Q: What does PBEsol ΔSCF on r2SCAN+rVV10 geometries give for a C atom (bonded to 3 H and C; one of 3 alike) of intact adsorbed (3-aminopropyl)triethoxysilane on (2×2)-O/Ru(0001) (0.25 ML, hcp hollow) (adsorbate coverage of 0.57 per nm²) (remark: its lab check passed, but had no case like this; the hole is probably overscreened in this small cell; a charge-transfer final state, so the main line may lie higher)?
A: The C 1s binding energy (referenced to the Fermi level, calibrated to one measured line) is 285.96 eV.

Task: estimate the ωB97M-V/SMD//B3LYP-D4 result for Ge(GeH₃)(OH)₂-GeH₃ (Ge cluster model), second transition state of Ge-Ge bond cleavage by OH⁻ in aqueous solution (no further explicit waters, etchant at 1 mol/L, associative path; at this point: Ge-Ge breaks).
Answer: WBI of the Ge–Ge bond to the leaving group 0.26, intrinsic atomic orbital partial charge on the central germanium atom 1.27 e and IAO charge on the leaving Ge -0.33 e

Q: What does HSE06 on r2SCAN geometries give for an O atom (bonded to 3 In and 2 Zn; to 3 In and 1 Zn without the defect; 3.06 Å from the defect) at interstitial H (charge -1; as a hydroxyl; nearest metals Ga at 2.4 Å, In at 2.6 Å, In at 2.7 Å, In at 2.7 Å and In at 3.2 Å) in amorphous InGaZnO_x (In/Ga/Zn molar ratio 10/1/1) (remark: such values missed their lab check; a learned potential made the glass; metals trap two of the electrons, and in HSE06 such forms are almost never as stable as charge +1; includes a lasting rearrangement of the glass; the sign means little, as η is near 1)?
A: The ¹⁷O NMR quadrupolar coupling parameter C_Q is 2.08 MHz.

Task: estimate the PBEsol on r2SCAN geometries result for an extra P atom in amorphous Ta50C25N25 (relaxed from the largest voids, mean over sites) (remark: the same calculation in r2SCAN missed its lab check; a learned potential made the glass; other atoms move most in some hops; some hops don't start from their lowest state; the glass settled further at some sites; single hops understate the barrier to diffusion).
Answer: migration barrier of the lowest-energy single hop, relative to its starting site 1.72 eV and E_sol(TS) of the lowest-barrier hop, ref. bulk P 1.81 eV

Q: What does r2SCAN on r2SCAN+rVV10 geometries give for a C atom (in CO; bonded to O, and to Ir of the surface) of the adsorbed product of the step W(CO)6 → W(CO)5* + CO* on bare Ir(111) (coverage 0.98 per nm²) (remark: the product may have lower forms)?
A: The ground-state q_Bader(C) is 1.00 e, the final-state Bader charge of C, including the core-hole charge is 0.30 e and the extra electrons in the adsorbate's Bader volumes with the core hole relative to the ground state (overestimate of charge transfer) is 1.13.

Task: estimate the HSE06 on r2SCAN geometries result for an O atom (bonded to 4 Zn; 3.61 Å from the defect) at an O vacancy (charge 0; the missing O was bonded to 4 Zn; nearest metals Zn at 1.7 Å, Zn at 1.8 Å, Zn at 1.9 Å, Zn at 2.1 Å and Zn at 3.2 Å) in amorphous In-Zn-O with In:Zn = 1:5 (remark: such values missed their lab check; a learned potential made the glass; it may ionize in a larger cell).
Answer: ¹⁷O NMR quadrupolar coupling parameter C_Q 2.60 MHz

Q: What does PBE0-D3(BJ)/SMD//B3LYP-D4 give for HF attack on an AlF₂(H₂O)-OAl(OH)₂(H₂O) cluster representing Al₂O₃ with Al–O bond rupture in aqueous medium (3 additional explicit waters, etchant concentration 1 mol/L, via initial coordination of the entering group to the metal) (remark: this method missed its lab check; includes the metal's uptake of water; the metal may hold too few waters; forms with a further bridge, which can be much lower, were left out)?
A: The Gibbs energy change ΔG for forming the prereaction complex from the separated reactants at 25 °C is -29.8 kJ/mol, the free energy of the Al–F bond-forming transition state TS1 relative to the isolated reactants at 25 °C is 3.3 kJ/mol, the free energy of the second transition state (Al–O bond breaking) relative to the isolated reactants at 25 °C is -6.0 kJ/mol and the relative free energy of the product complex (PC) at 25 °C, with the sum of the isolated reactants set to zero is -26.3 kJ/mol.

Q: What does r2SCAN+rVV10//rev-vdW-DF2 give for the reaction ZrHI₃(a) + H(a) → ZrI₃(a) + H₂(a) on Al-terminated (110) D0₂₃-ZrAl₃ (remark: the same calculation in rev-vdW-DF2 missed its lab check; the saddle is only one stage's, and another may be higher; a lower path, on which other bonds change too, may exist; DFT didn't follow the whole path)?
A: The activation barrier from reactants adsorbed at infinite separation is 1.22 eV.

Q: What does DFT-r2SCAN give for an O vacancy with 2 N in place of 2 O beside it near the interface of amorphous SiO₂ on amorphous InGaZnO₄ (distance from interface 1 into the amorphous InGaZnO₄: 3.3 Å) (remark: one site in one model; a metastable level in HSE06; the glass itself may hold the carrier; includes a wider rearrangement of the stack; an unsure charge correction; the same calculation in HSE06 missed its lab check)?
A: The E_t − E_v (+5/+4), a-InGaZnO₄ is 1.33 eV and the E_t − E_v (+4/+3), a-InGaZnO₄ is 1.09 eV.

Task: estimate the r2SCAN ΔSCF result for an O atom (neighbours Ga at 1.85 Å (which has 4 O), Ga at 1.87 Å (5 O), Zn at 1.98 Å (4 O); 3.85 Å from the defect) at interstitial H (charge -1; as H on metal; nearest metals Ga at 1.6 Å, Ga at 2.0 Å, Ga at 2.5 Å, Ga at 3.1 Å and Zn at 3.4 Å) in amorphous Ga-Zn oxide (Ga:Zn = 2:1) (remark: not checked against measurements; a learned potential made the glass; usually not the lowest form at this charge; without the cell's charged background, about 0.2 eV higher per unit of positive charge).
Answer: ΔBE(O 1s) relative to the O mean in the defect-free film -0.34 eV

Q: What does DFT-r2SCAN give for a pair made of substitutional F on the O site and substitutional Hf on the Al site in theta-aluminum oxide (space group C2/m, monoclinic) (lowest-energy structure taken separately for each charge) (remark: not checked against measurements)?
A: The trap level E_t − E_v (-2/-1) is 5.28 eV, the d(E_T − E_V)/dp, -1/-2 level is 14 meV/GPa and the d(E_C − E_T)/dp, -1/-2 level is 31 meV/GPa.

Task: estimate the ωB97M-V//ωB97X-D3(BJ) result for the gas-phase dissociation Cr(CO)5(SMe2) → Cr(CO)4(SMe2) + CO (remark: not checked against measurements).
Answer: BDE at 0 K 1.46 eV

Task: estimate the HSE06-D3(BJ)//r2SCAN+rVV10 result for the reaction NiBr2* → NiBr2(g) at the added Ni atom (originally bonded to 4 Cl) on (10-14) NiCl₂ with one additional NiCl₂ unit (A = 1.44 nm² per surface cell) (remark: not checked against measurements).
Answer: energy change on desorption of the etch product 1.50 eV

Task: estimate the PBEsol on HSE06 geometries result for substitutional Cr on the Ti site in tetragonal STO (space group I4/mcm, tetragonal) (charge +1, spin 1/2, about C1 symmetry, nucleus: O with 1 Cr at 1.75 Å, 1 Ti at 2.28 Å and 3 Sr at 2.63 to 2.82 Å, 1.75 Å from the atom with the most spin) (remark: some of the distortion may be the host's own).
Answer: ¹⁷O isotropic hyperfine coupling constant 2.46 MHz, anisotropic part b of the ¹⁷O hyperfine interaction (A∥ = a_iso + 2b) -2.89 MHz, quadrupolar coupling constant χ of oxygen-17 -2.14 MHz and site spin magnetisation (Voronoi-cell integration) -0.051 electrons

Q: What does PBE0-D3(BJ)//ωB97X-D3(BJ) give for the gas-phase ligand exchange WBr5 + AlI3 → WBr4I + AlBrI2 (remark: not checked against measurements; strong spin-orbit coupling is left out)?
A: The heat of reaction ΔH at 298 K is -8.2 kJ/mol.

Task: estimate the r2SCAN on r2SCAN+rVV10 geometries result for a Zr atom (in Cl3Zr; bonded to 3 Cl, and to 3 Ge of the surface) of the adsorbed product of the step ZrCl4 → ZrCl3* + Cl* on bare Ge(100), with buckled dimers (p(2×2)) (coverage 0.78 per nm²) (remark: the product may have lower forms).
Answer: ground-state q_Bader(Zr) 2.00 e

Q: What does r2SCAN+rVV10 give for a Pca2_1 HfO₂ (111) slab in vacuum (10 cation layers) (polar axis along c, clean surfaces) (remark: not checked against measurements)?
A: The average bond length of 2-fold coordinated O at the negative polar surface is 1.98 Å, the average net Bader charge of O with 2 cation neighbors at the P− surface is -1.25 e, the average bond length of 3-fold coordinated O at the negative polar surface is 2.13 Å, the average net Bader charge of O with 3 cation neighbors at the P− surface is -1.33 e, the average bond length of 4-fold coordinated O at the negative polar surface is 2.19 Å and the average net Bader charge of O with 4 cation neighbors at the P− surface is -1.33 e.

Q: What does RPBE + harmonic transition-state theory on rescaled r2SCAN geometries and vibrations give for Brᵢ diffusion in trinickel aluminide (space group Pm-3m, cubic) (via kick-out of Ni by Br, p(HBr) = p(H₂) = 1 bar, assuming the dilute limit and no compound formation) (remark: not checked against measurements; run without spin, though r2SCAN would give the crystal moments; the small cell strains the interstitial, raising its energy; the small cell strains the saddle, raising its energy)?
A: The log10 permeability in atoms/(m·s) at 100 °C is -73.2, the log10 permeability in atoms/(m·s) at 400 °C is -33.1 and the log10 permeability in atoms/(m·s) at 800 °C is -14.4.

Task: estimate the HISS result for Au on Zn's site in zinc-blende ZnSe (space group F-43m) (net spin 1 μB at charge 0 and 0 μB at charge -1).
Answer: ΔQ (0/-1) 3.04 amu^½ Å and maximum atomic displacement between charge states 0 and -1 0.12 Å

Q: What does HSE06 on r2SCAN geometries give for an O atom (bonded to 2 In and 2 Zn; 3.86 Å from the defect) at interstitial H (charge +1; as a hydroxyl; nearest metals In at 2.6 Å, In at 2.7 Å, In at 2.7 Å, In at 2.8 Å and In at 2.9 Å) in amorphous In-Zn oxide (In:Zn = 1:1) (remark: such values missed their lab check; a learned potential made the glass)?
A: The ¹⁷O NMR quadrupolar coupling parameter C_Q is -1.55 MHz.

Task: estimate the LAK on r2SCAN geometries result for an O atom (bonded to 2 In and 2 Zn; 3.58 Å from the defect) at an O vacancy holding two H (charge +2; as one H on metal and a hydroxyl; the missing O was bonded to 2 In and 2 Zn; nearest metals In at 1.9 Å, Zn at 2.1 Å, Zn at 2.2 Å, In at 2.6 Å and Zn at 3.7 Å) in amorphous InGaZnO_x (In/Ga/Zn molar ratio 5/1/3) (remark: such values missed their lab check; a learned potential made the glass).
Answer: ¹⁷O NMR quadrupolar coupling parameter C_Q 2.66 MHz

Task: estimate the RPBE result for ruthenium monosilicide (space group Pm-3m, cubic) (shear plane (112), shear direction [11-1], remaining stresses zero) (remark: not checked against measurements; in r2SCAN an instability sets in before the peak).
Answer: γ_eng at τ_peak 24.5 %

Task: estimate the PBEsol on HSE06 geometries result for a pair made of substitutional Mg on the Si site and O at an interstitial site in 4H-silicon carbide (space group P6₃mc, hexagonal) (4H polytype, charge +1, spin 1/2, on the quasi-cubic site of Si, about C1 symmetry, nucleus: Mg with 1 O at 1.99 Å and 4 C at 2.02 to 2.46 Å, part of the defect, 2.1 Å from the atom with the most spin).
Answer: magnesium-25 quadrupole coupling constant eQV_zz/h -15.1 MHz and site spin magnetisation (Voronoi-cell integration) 0.047 electrons

Task: estimate the r2SCAN molecular dynamics result for the recoil ejection of F from the surface of fluorinated bixbyite-phase In₂O₃ (111) surface with 3.4 bridging F per nm² (PKA: outermost F, 2 F-In bonds to the surface, polar angle 50° from the outward normal, random unblocked azimuth, 1.78 nm² cell, 0 K) (remark: not checked against measurements; a weaker kick sends it skimming sideways, and might free it in the end; from the kinematics of one elastic head-on hit from behind, so not a sputtering threshold).
Answer: minimum He projectile energy E_min for the threshold recoil 16.3 eV, minimum Ne projectile energy E_min for the threshold recoil 9.36 eV, minimum Ar projectile energy E_min for the threshold recoil 10.7 eV, minimum Kr projectile energy E_min for the threshold recoil 15.5 eV, minimum Xe projectile energy E_min for the threshold recoil 21.2 eV and electron beam energy at the knock-on threshold 75.4 keV